Simulation summary

Within r2SCAN meta-GGA, Mo4WAl (space group No. 12) is found to have a V/N of 15.5 Å^3/atom.
Within r²SCAN-L, hexagonal Pd2Ge (space group No. 189) is found to have a V/N of 15.4 Å^3/atom.